DFT results

According to r2SCAN, P on O's site in ZrO2 (Pca21) (on the 4a site with 3 Zr + 1 O neighbours at a mean 2.23 Å) has a Q_Bader(P), q = +5 of 2.32 e, a Q_Bader(P), q = +3 of 1.10 e, a Q_Bader(P), q = +1 of -0.22 e and a Q_Bader(P), q = -1 of -1.32 e.